Q: What does DFT (PBEsol) give for a Se-for-Cl substitution (site 2 of 4) in AgCl (silver monochloride) (R3m) (sublattice concentration 1/16) (remark: doubtful: the moment doesn't fit the electron count, so bands are partly filled on this k-mesh)?
A: The net spin moment of the cell is 0.556 μB and the largest spin moment on one atom is 0.137 μB.

Task: estimate the DFT (PBEsol) result for a Ca-for-Y substitution in Y₂WO₆ (yttrium oxytungstate) (P4₂/mnm) (sublattice concentration 1/8) (remark: doubtful).
Answer: net spin moment of the cell 0.142 μB and largest spin moment on one atom 0.015 μB